crystal, symmetry, case, theory, wavenumber of the lowest-lying optical phonon at the Brillouin zone centre (negative if imaginary) [cm⁻¹]
LaNiAl4Ge2, R-3m, -2% biaxial strain in the (0001) plane, r2SCAN meta-GGA, 89.59
VF2Cl2, P2/c, at 4.5 GPa, r²SCAN+D3(BJ), 89.32